DFT results

Within r2SCAN+U, RbBaVF6 (No. 156) is found to have a m* of holes parallel to the (001) plane of 15 m0.
Y2CuAg (No. 123) was studied in r2SCAN, where its average volume of yttrium atoms by Bader partitioning equals 17.0 Å3, its average volume of copper atoms by Bader partitioning equals 25.7 Å3 and its average volume of silver atoms by Bader partitioning equals 29.5 Å3.
Rb2UBrCl6 (No. 1) was studied in r2SCAN+U, where its E above hull equals 58 meV/atom and its density ρ equals 2.84 g/cm³.
dolomite-type MgCd(CO3)2 (R-3) was studied in r2SCAN, where its E above hull equals 0.0 meV/atom, its E_coh per atom equals 5.37 eV per atom and its density ρ equals 4.14 g/cm³.